Calculated properties

caesium antimony bromide (Cs<sub>3</sub>Sb<sub>2</sub>Br<sub>9</sub>) (P-3m1, trigonal)
functional: r2SCAN+rVV10
quadrupole coupling eQV_zz of ¹²¹Sb: 1.74 mm/s

Sb(SO<sub>4</sub>)F (P2<sub>1</sub>/m, monoclinic)
functional: r2SCAN+rVV10
quadrupole coupling eQV_zz of ¹²¹Sb: 17.29 mm/s